Computed values

formula	case	method	remark	result
amorphous Si2N2O with 1.7 NH2, 3.4 OH and 3.4 NH per nm²	etch step (*N)(*O)2Si(OH) + H2O(g) + H2O(g) → (*N)(*O)Si(OH)2 + *OH + H2O(g) (H2O breaking the Si-O back bond, with a second H2O as the proton's relay), at the Si that starts bonded to O at 1.62, O at 1.63, O at 1.63 and N at 1.71 Å, whose 1.63 Å bond breaks, 1.18 nm² cell	HSE06-D3(BJ)//r2SCAN+rVV10	one patch of a glass that a learned potential made; one site of one small amorphous model; the surface is metastable, as it has a lower form	calculated electronic band gap of the thin slab prior to the step, with surface states included 5.24 eV; highest occupied level of the slab relative to the vacuum level before reaction -6.43 eV; slab LUMO energy vs. vacuum before the reaction step -1.19 eV
(100) germanium with a 2×1 dimer reconstruction and every dimer atom singly H-terminated	etch step (*Ge)2(*GeH)GeH + N2O(g) → (*Ge)2GeH-O-*GeH + N2(g) (N2O inserting O into the Ge-Ge dimer bond), 1.28 nm² surface cell	HSE06-D3(BJ)//r2SCAN+rVV10	its k-points omit Γ, so the gap may be too wide	calculated electronic band gap of the thin slab prior to the step, with surface states included 1.74 eV; highest occupied level of the slab relative to the vacuum level before reaction -5.11 eV; slab LUMO energy vs. vacuum before the reaction step -3.37 eV; calculated HOMO–LUMO gap of the thin slab at the transition state, including surface states 1.64 eV; calculated band gap E_g of the thin slab after reaction (surface states included, any gas-phase product removed) 1.83 eV; slab HOMO energy vs. vacuum after reaction, with any gas-phase product removed -5.23 eV
Si0.5Ge0.5(100)-(2×1), with one H on each dimer atom	etch step (*Ge)(*Si)(*SiH)Ge(OH) + H2O(g) + H2O(g) → (*Si)(*SiH)Ge(OH)2 + *GeH + H2O(g) (H2O breaking the Ge-Ge back bond, with a second H2O as the proton's relay), at the Ge that starts bonded to O at 1.81, Si at 2.40, Si at 2.47 and Ge at 2.45 Å, whose 2.45 Å bond breaks, 1.22 nm² cell	HSE06-D3(BJ)//r2SCAN+rVV10	its k-points omit Γ, so the gap may be too wide; one random arrangement of the alloy	calculated electronic band gap of the thin slab prior to the step, with surface states included 2.04 eV; highest occupied level of the slab relative to the vacuum level before reaction -5.28 eV; slab LUMO energy vs. vacuum before the reaction step -3.24 eV; calculated HOMO–LUMO gap of the thin slab at the transition state, including surface states 1.93 eV; calculated band gap E_g of the thin slab after reaction (surface states included, any gas-phase product removed) 2.15 eV; slab HOMO energy vs. vacuum after reaction, with any gas-phase product removed -5.43 eV
β-Si3N4(0001) terminated with 6.0 NH2 and 6.0 NH groups per nm²	reaction Ga-N-H* + AlCl3 → Ga-N-AlCl2* + HCl (next cycle's ligand exchange; following N-H* + GaMe3 → N-GaMe2* + CH4 and then N-GaMe2* + NH3 → N-GaMe(NH2)* + CH4 and then N-GaMe(NH2)* + NH3 → N-Ga(NH2)2* + CH4; the grafted Ga is bonded to one N and one NH2 of the surface), 1.50 nm² supercell	HSE06-D3(BJ)//r2SCAN+rVV10	-	calculated thin-slab band gap with surface states for the starting surface 4.24 eV; highest occupied level of the slab relative to the vacuum level before the reaction -5.10 eV; energy of the slab's lowest unoccupied state relative to the vacuum level before reaction -0.86 eV
amorphous SiO2 surface with a coverage of 4.1 OH/nm²	etch step (*O)SiF3 + Cl2(g) → *OCl + SiClF3(g) (Cl2 breaking the last Si-O back bond; once the site has reacted with 1 HF), at the silicon atom originally bound to fluorine at 1.56, 1.57 and 1.58 Å and to oxygen at 1.59 Å, with the 1.59 Å bond being cleaved, 1.45 nm² slab model	HSE06-D3(BJ)//r2SCAN+rVV10	one patch of a glass that a learned potential made; one site of one small amorphous model; the surface is metastable, as it has a lower form	calculated electronic band gap of the thin slab prior to the step, with surface states included 7.44 eV; highest occupied level of the slab relative to the vacuum level before reaction -9.25 eV; slab LUMO energy vs. vacuum before the reaction step -1.81 eV; calculated HOMO–LUMO gap of the thin slab at the transition state, including surface states 1.87 eV; calculated band gap E_g of the thin slab after reaction (surface states included, any gas-phase product removed) 5.70 eV; slab HOMO energy vs. vacuum after reaction, with any gas-phase product removed -8.27 eV
(100) silicon with a 2×1 dimer reconstruction and every dimer atom singly H-terminated	etch step F2(g) → F (on a further Si and a further Si) + F (on the site's own Si), with the surface's Si-Si parted (the first reaction of F2 near the Si-Si dimer bond of (*Si)2(*SiH)SiH; biaxially strained by +2%), 1.23 nm² surface cell	HSE06-D3(BJ)//r2SCAN+rVV10	its k-points omit Γ, so the gap may be too wide	calculated electronic band gap of the thin slab prior to the step, with surface states included 2.08 eV; highest occupied level of the slab relative to the vacuum level before reaction -5.67 eV; slab LUMO energy vs. vacuum before the reaction step -3.59 eV; calculated E_gap (thin slab, incl. surface states, products adsorbed) 1.63 eV
hydroxylated monoclinic HfO2(-111) surface bearing 2.3 terminal OH and 2.3 bridging OH per nm²	reaction O-H* + AlBr3 → O-AlBr2* + HBr (first ligand exchange), 1.31 nm² supercell	HSE06-D3(BJ)//r2SCAN+rVV10	other bonds change too; the saddle covers only part of the step; the saddle may be that of another motion	calculated HOMO–LUMO gap of the thin slab at the TS (including surface states) 5.05 eV
H-passivated Si(001)-2×1	neutral In atom on Si's site, 2.36 nm² supercell	HSE06-D3(BJ)//r2SCAN+rVV10	its electronic state is in doubt; its k-points omit Γ, so the gap may be too wide	calculated gap of the thin slab with its surface states (with In in the fourth atomic layer (between the dimer rows)) 0.27 eV; highest occupied level of the slab (with In in the fourth atomic layer (between the dimer rows), relative to vacuum) -5.18 eV; lowest unoccupied level of the slab (with In in the fourth atomic layer (between the dimer rows), relative to vacuum) -4.91 eV; calculated gap of the thin slab with its surface states (with In in the fourth atomic layer (under a dimer row)) 0.30 eV; highest occupied level of the slab (with In in the fourth atomic layer (under a dimer row), relative to vacuum) -5.18 eV; lowest unoccupied level of the slab (with In in the fourth atomic layer (under a dimer row), relative to vacuum) -4.88 eV
pristine AlN(10-10)	reaction SiH2Cl2(g) → SiH2Cl* + Cl* (dissociative adsorption; SiH2Cl goes to the N atom and Cl to the Al atom) at two bonded surface atoms (bare Al and bare N), 1.23 nm² supercell	HSE06-D3(BJ)//r2SCAN+rVV10	its k-points omit Γ, so the gap may be too wide; the path is probably at a poor site	calculated energy gap of the thin slab including surface states with the products bound to the surface 4.02 eV